Calculated properties

tetragonal F2 O3 Sr2 Zr1 (P4/nmm), in the unit cell of Sr2TiO3F2 / hybrid DFT (HSE06) / calculated energy gap 5.51 eV
monoclinic Hg1 S4 Zn3 (Cm) / DSH / calculated energy gap 2.78 eV
Pt2AuCu (P4/mmm) / DFT-PBEsol / calculated energy gap 0.00 eV
CdI2-type NiO2 / DSH / calculated energy gap 2.53 eV